We ran DD-r2SCAN on Br on O's site in alpha-quartz SiO2 (space group P3221) (net spin 0 μB at charge +1 and 1 μB at charge 0) (remark: one vibration describes it poorly; from an extrapolated curve; such values missed their lab check) and found that its HR factor, q = 0, starting at the q = +1 geometry is 84.